Within ωB97M-V//r2SCAN+rVV10, the reaction [C6H6N]* + GaMe3 → Me* + [C6H6N]GaMe2 (GaMe3 = trimethylgallium) at a full inhibitor layer of aniline (bound by aniline + OH* → C6H6N* + H2O; 4.5 per nm²), less one molecule per cell, on amorphous Al2O3 with 7.2 OH per nm² (1.11 nm² cell) (remark: not checked against measurements; one patch of a glass that a learned potential made; the slab has a lower form) is found to have a reaction energy (from the separated reactants to the adsorbed products) of 0.23 eV and a reaction energy (from the separated reactants to the separated products) of 0.80 eV.

The etch step *IrF + *F → IrF2(g) (the Ir is an adatom, and takes F from the terrace) on Ir(111) with a terrace F coverage of 3.9 nm⁻² (1.02 nm² cell) was studied in rev-vdW-DF2//r2SCAN+rVV10 (remark: not checked against measurements; its electronic state is in doubt; the open-shell product is less sure), where its reaction energy (to the separated products) equals 4.39 eV and its desorption energy of the gaseous product (from its lowest adsorbed form found) equals 3.95 eV.

Within rev-vdW-DF2, the surface reaction SiCH3* + H* → CH4* + Si* on the Mo(110) surface (remark: not checked against measurements) is found to have a reaction energy (each species adsorbed separately) of 0.77 eV.

Within RPBE//rev-vdW-DF2, the reaction Ni(cyclo[CCHCHCHCH])(NO)* → Ni(NO)* + cyclo[CCHCHCHCH]* on Ni-terminated δ-Ni2Si(100) (axes b < a < c) (remark: this method puts whole depositions too far uphill) is found to have a reaction energy (each species adsorbed separately) of -0.16 eV.

The reaction Si-N + NH3 → Si-NH2 + H-N of one molecule with one Si-N bond in hydrogenated a-SiCN containing 21 atom % H (Si46N32C26H28 supercell) (mean over 3 typical bonds) was studied in rev-vdW-DF2 on r2SCAN+rVV10 geometries (remark: the same calculation in r2SCAN+rVV10 missed its lab check on reaction energies; the glass is a bond-switching model; this glass's gap and easiest reactions may be those of defects; many such bonds gave no path; at some sites the attacked bond doesn't fully break), where its reaction energy (from the free gas and the empty glass, negative if favourable) equals 1.62 eV.

Within rev-vdW-DF2, ZnCl2* → ZnCl* + Cl* on Rh(111) (remark: this method puts whole depositions too far uphill) is found to have a reaction energy (each species adsorbed separately) of -0.35 eV.

Within r2SCAN+rVV10, the reaction GaMe3 → GaMe2* + Me* (GaMe3 = trimethylgallium) on non-crystalline HfO2 with 6.7 surface OH groups per square nanometer (1.19 nm² cell) (remark: not checked against measurements; one patch of a glass that a learned potential made) is found to have a reaction energy (from the separated reactants to the adsorbed products) of -0.90 eV.

SiI* + H* → HI* + Si* on the Si-terminated IrSi(011) surface (b < a < c) was studied in r2SCAN+rVV10//rev-vdW-DF2 (remark: not checked against measurements; an adsorbate has partly split), where its reaction energy (each species adsorbed separately) equals 1.40 eV.

Within optB88-vdW//rev-vdW-DF2, the reaction HCOOH* → HCO* + OH* on Ru(0001) precovered with 9.8 CO per nm² (1.02 nm² cell) (remark: not checked against measurements) is found to have a reaction energy (each species adsorbed separately) of 0.06 eV.

The reaction Ge (second layer) + Si (top layer) → Ge (top layer) + Si (second layer) (direct exchange between the top two layers; the two bonded atoms swap places directly, with no adatom or vacancy to help) on hydrogen-terminated Si(001)-2×1 surface, in-plane strain −1.5% (positive = tensile) (2.29 nm² cell) was studied in HSE06-D3(BJ)//r2SCAN+rVV10 with a ωB97M-V cluster correction (remark: not checked against measurements), where its reaction energy equals 0.13 eV.

Within RPBE//rev-vdW-DF2, the reaction Mo(NH2)Cp2* → Mo(NH2)(Cp)* + (Cp)* on Mo/N-terminated β-Mo2N(001) (remark: this method puts whole depositions too far uphill) is found to have a reaction energy (each species adsorbed separately) of -0.71 eV.

the reaction Ti(N(CH3)2)2Cl* → Ti(N(CH3)2)Cl* + N(CH3)2* on Al-terminated γ-TiAl(110) was studied in r2SCAN+rVV10//rev-vdW-DF2 (remark: this method puts whole depositions too far uphill; the energy of spin polarization is rev-vdW-DF2's; the slab's lower magnetic state isn't used), where its reaction energy (each species adsorbed separately) equals 0.32 eV.

Within rev-vdW-DF2 on r2SCAN+rVV10 geometries, the reaction B-C + HF → B-F + H-C of one molecule with one B-C bond in amorphous SiBCN with 8% H (modelled as Si28B24N54C8H10) (at one 1.57 Å bond picked as typical, with the attacked B bonded to 2 N and 1 C, and the leaving C to 2 B and 2 Si at angles of 108°, 113° and 114° to the bond) (remark: the same calculation in r2SCAN+rVV10 missed its lab check on reaction energies; the glass is a bond-switching model; this glass's gap and easiest reactions may be those of defects; the molecule splits at another bond first) is found to have a reaction energy (from the free gas and the empty glass, negative if favourable) of -0.71 eV.

The etch step (*N)2(*NH)SiF + H2O(g) → (*N)(*NH)SiF(OH) + *NH (H2O breaking the Si-N back bond (to *N)) on NH2/NH-terminated a-Si3N4 (4.3 NH2 nm⁻², 4.3 NH nm⁻²) (at the Si that starts bonded to F at 1.61, N at 1.70, N at 1.78 and N at 1.82 Å, whose 1.82 Å bond breaks, 1.16 nm² cell) was studied in HSE06-D3(BJ)//r2SCAN+rVV10 (remark: not checked against measurements; its edge-sharing tetrahedra may be unusually reactive; one patch of a glass that a learned potential made; one site of one small amorphous model; the surface is metastable, as it has a lower form), where its reaction energy (from the separated reactants to the product) equals -1.95 eV.

The etch step NF3(g) → F (on 1 Ge) + NF2 (near the surface, with no covalent bond to it) (NF3 breaking its N-F bond) on bare Ge(111), with adatoms and rest atoms (2×2) (1.66 nm² cell) was studied in r2SCAN+rVV10 (remark: not checked against measurements; the path was followed in a higher electronic state), where its reaction energy (from the separated reactants to the product) equals -2.04 eV.

Within optB88-vdW//r2SCAN+rVV10, the reaction O-H* + HfCp(NMe2)3 → O-Hf(C5H5)(NMe2)2* + HNMe2 (HfCp(NMe2)3 = (cyclopentadienyl)tris(dimethylamido)hafnium) on amorphous MoO3 with 4.1 OH per nm² (a model of molybdenum's native oxide) (1.46 nm² cell) (remark: not checked against measurements; one patch of a glass that a learned potential made) is found to have a reaction energy (from the separated reactants to the adsorbed products) of -2.60 eV, a reaction energy (from the separated reactants to the separated products) of -1.86 eV and a desorption energy of the gaseous product of 0.74 eV.

scission of surface-bound CH2C(O)CHC(C)O into surface-bound CH2C(O)CHCO and a carbon adatom on Co(0001) was studied in RPBE//rev-vdW-DF2 (remark: not checked against measurements), where its reaction energy (each species adsorbed separately) equals 0.27 eV.

Within RPBE//rev-vdW-DF2, C2H2* → 2 CH* on N/Ti-terminated TiN(100) (remark: not checked against measurements) is found to have a reaction energy (each species adsorbed separately) of 1.18 eV.

Within optB88-vdW//rev-vdW-DF2, the reaction NO* → N* + O* on Ni(111) (remark: not checked against measurements) is found to have a reaction energy (each species adsorbed separately) of -1.06 eV.

MoF5* dissociation to MoF4* + F* over the hexagonal MoSi2(10-11) surface with Si termination was studied in r2SCAN+rVV10//rev-vdW-DF2 (remark: this method puts whole depositions too far uphill; the surface itself rearranges), where its reaction energy (each species adsorbed separately) equals -0.36 eV.

Within r2SCAN+rVV10//rev-vdW-DF2, the reaction Al(CH3CH(CH2)CH3)3* → Al(CH3CH(CH2)CH3)2* + CH3CH(CH2)CH3* on Al-terminated Al3Ta(110) (remark: this method puts whole depositions too far uphill) is found to have a reaction energy (each species adsorbed separately) of -0.19 eV.

Within rev-vdW-DF2//r2SCAN+rVV10, the reaction OH* + OctPO3H2 → C8H18O3P* + H2O (OctPO3H2 = octylphosphonic acid) on amorphous SiO2 with 4.1 OH per nm² (2.90 nm² cell) (remark: not checked against measurements; one patch of a glass that a learned potential made; the slab has a lower form) is found to have a reaction energy (from the separated reactants to the adsorbed products) of -1.23 eV, a reaction energy (from the separated reactants to the separated products) of -1.11 eV and a desorption energy of the gaseous product of 0.12 eV.

the surface step AlI3* + NiCl2* → AlClI3* + NiCl* on the Al/Ni-terminated (110) face of NiAl was studied in r2SCAN+rVV10//rev-vdW-DF2 (remark: this method puts whole depositions too far uphill; an adsorbate has partly split), where its reaction energy (each species adsorbed separately) equals -0.49 eV.

Al(CH3CH(CH2)CH3)2Cl* → Al(CH3CH(CH2)CH3)Cl* + CH3CH(CH2)CH3* on the Al/Ir-terminated IrAl(110) surface was studied in rev-vdW-DF2 (remark: this method puts whole depositions too far uphill; an adsorbate has partly split), where its reaction energy (each species adsorbed separately) equals -0.32 eV.

Within optB88-vdW//r2SCAN+rVV10, the reaction N-H* + MoOCl4 → N-MoOCl3* + HCl on AlN(0001), with NH2 on three in four of the top Al atoms and NH3 on the rest (1.00 nm² cell) (remark: not checked against measurements; other bonds change too; the polar slab has an unscreened field) is found to have a reaction energy (from the separated reactants to the separated products) of -0.67 eV.

Within ωB97M-V//r2SCAN+rVV10, the reaction O-H* + Hf(NO3)4 → O-Hf(NO3)3* + HNO3 on amorphous WO3 with an OH density of 4.1 nm⁻², as a model of native W oxide (1.46 nm² cell) (remark: not checked against measurements; one patch of a glass that a learned potential made; the path is probably at a poor site) is found to have a reaction energy (from the separated reactants to the adsorbed products) of -1.19 eV, a reaction energy (from the separated reactants to the separated products) of -0.96 eV and a desorption energy of the gaseous product of 0.24 eV.

Within RPBE//rev-vdW-DF2, splitting of chemisorbed HCO into adsorbed CH and an oxygen adatom on Si-terminated WSi2(112) with the tetragonal structure (remark: not checked against measurements; the surface itself rearranges) is found to have a reaction energy (each species adsorbed separately) of -1.30 eV.

Within r2SCAN+rVV10, the etch step ClF3(g) → Cl (on 1 Si) + 2 F (each on 1 Si) + F (on 2 Ni) (ClF3 breaking its Cl-F bond) on NiSi(010) surface without adsorbates (Pnma indexing, shortest axis b) (1.13 nm² cell) (remark: not checked against measurements; the surface is metastable, as it has a lower form) is found to have a reaction energy (from the separated reactants to the product) of -12.10 eV.

Within optB88-vdW//r2SCAN+rVV10, the reaction O-H* + Hf(NMe2)4 → O-Hf(NMe2)3* + HNMe2 (Hf(NMe2)4 = tetrakis(dimethylamido)hafnium) at a full inhibitor layer of aniline (bound by aniline + OH* → C6H6N* + H2O; 3.8 per nm²), less one molecule per cell, on disordered RuO2 layer on Ru(0001), with 3.8 OH per nm² (a model of ruthenium's native oxide) (1.57 nm² cell) (remark: not checked against measurements; its electronic state is in doubt; one patch of a glass that a learned potential made) is found to have a reaction energy (from the separated reactants to the adsorbed products) of -1.62 eV and a reaction energy (from the separated reactants to the separated products) of -1.24 eV.

The reaction PH2* → PH* + H* (decomposition of an adsorbed fragment; the group's H moves to a surface As atom that is three or more bonds from its site, and its P atom bonds to a surface Ga atom that is two bonds from its site) at two bonded surface atoms (Ga-PH2 and As-H) on otherwise clean GaAs(110) (1.35 nm² cell) was studied in ωB97M-V//r2SCAN+rVV10 (remark: not checked against measurements), where its reaction energy equals 1.57 eV and its reaction energy (to the product, at the best site found) equals 0.68 eV.

Within optB88-vdW//rev-vdW-DF2, the reaction CoCl2* → CoCl* + Cl* on Co/Si-terminated CoSi(100) (remark: this method puts whole depositions too far uphill) is found to have a reaction energy (each species adsorbed separately) of 0.45 eV.

Within RPBE//rev-vdW-DF2, the reaction Co(Cp)* + H* → Co* + CpH* on Al/Co-terminated CoAl(110) (remark: this method puts whole depositions too far uphill; may include the slab's own magnetism; the program warned about an electronic state) is found to have a reaction energy (each species adsorbed separately) of 1.11 eV.